First-principles data

Task: estimate the DFT (r2SCAN) result for Au₅Bi₂Ga₂Ni in P3m1.
Answer: near-Fermi-level density of states (DOS, window half-width ≈ 0.2 eV) 0.382 states/eV per atom

Q: What does DFT-LDA give for Sr2Pd3CdBi4 in P-4m2 (remark: doubtful)?
A: The near-Fermi-level density of states (DOS, window half-width ≈ 0.2 eV) is 0.323 states/eV per atom.

Task: estimate the DFT (r2SCAN) result for Ni₂SSe₂ in R3̄m.
Answer: near-Fermi-level density of states (DOS, window half-width ≈ 0.2 eV) 0.624 states/eV per atom

Q: What does TM give for AuCu₇In in Imm2?
A: The near-Fermi-level density of states (DOS, window half-width ≈ 0.2 eV) is 0.304 states/eV per atom.

Q: What does vdW-DF3-opt2 give for MoS₅SeSn₂ in P3m1?
A: The near-Fermi-level density of states (DOS, window half-width ≈ 0.2 eV) is 0.174 states/eV per atom.

Task: estimate the DFT (r2SCAN) result for CrB-type zirconium monosilicide (uniaxial [001] strain of -3%).
Answer: near-Fermi-level density of states (DOS, window half-width ≈ 0.2 eV) 0.244 states/eV per atom, average Fermi velocity 5.295 10⁵ m/s, strain energy Es 10.47 meV per atom and uniaxial normal stress (compression negative) -6.472 GPa

Q: What does DFT (PBEsol) give for AuHg₃Sr₂ in Imm2 (lattice parameters set to Sr₂AuZn₃ values)?
A: The near-Fermi-level density of states (DOS, window half-width ≈ 0.2 eV) is 0.559 states/eV per atom.

Q: What does DFT (r2SCAN) give for CrRh₂Sn in Fm3̄m?
A: The near-Fermi-level density of states (DOS, window half-width ≈ 0.2 eV) is 0.573 states/eV per atom, the average Fermi velocity is 2.570 10⁵ m/s, the spin polarisation in the vicinity of the Fermi level is 80.49 % and the highest spin moment of any atom is 3.390 μB.

Task: estimate the PBEsol+SOC result for CrCo7 in P4/mmm (remark: doubtful).
Answer: near-Fermi-level density of states (DOS, window half-width ≈ 0.2 eV) 1.232 states/eV per atom, highest spin moment of any atom 1.677 μB and largest orbital moment magnitude on any atom 0.072 μB

Q: What does DFT (PBEsol) give for CeFeGa₂ in Cmcm?
A: The near-Fermi-level density of states (DOS, window half-width ≈ 0.2 eV) is 1.104 states/eV per atom.

Task: estimate the DFT (PBEsol) result for Se₃Ta₂ in P2₁/m ((100) plane strained biaxially by +0.75%).
Answer: near-Fermi-level density of states (DOS, window half-width ≈ 0.2 eV) 0.400 states/eV per atom, strain energy Es 1.304 meV per atom and average in-plane stress (σxx + σyy)/2 (tensile > 0) 1.368 GPa

Q: What does PBEsol+SOC give for AlMg₂Ti in P4/mmm?
A: The near-Fermi-level density of states (DOS, window half-width ≈ 0.2 eV) is 0.588 states/eV per atom and the average Fermi velocity is 3.717 10⁵ m/s.

Task: estimate the DFT (PBEsol) result for Al₅Ru₂Ti in P2/m (lattice parameters set to TiNi₂Al₅ values).
Answer: near-Fermi-level density of states (DOS, window half-width ≈ 0.2 eV) 0.724 states/eV per atom

Q: What does DFT (r2SCAN) give for Pt₄Ru₅ in I4/mmm?
A: The near-Fermi-level density of states (DOS, window half-width ≈ 0.2 eV) is 0.851 states/eV per atom.

Q: What does LAK give for NiRu₂Si₂Sn in P4/mmm?
A: The near-Fermi-level density of states (DOS, window half-width ≈ 0.2 eV) is 0.352 states/eV per atom.

Task: estimate the DFT (PBEsol) result for Al₄CuGe₂Sc in R3̄m.
Answer: near-Fermi-level density of states (DOS, window half-width ≈ 0.2 eV) 0.199 states/eV per atom